First-principles data

## CuB2O4 (Pc)
r2SCAN+U results
max. atomic moment: 0.72 μ_B
net magnetization: 0.00 T
energy by which FM order is favored over the best competing order: -2 meV per magnetic atom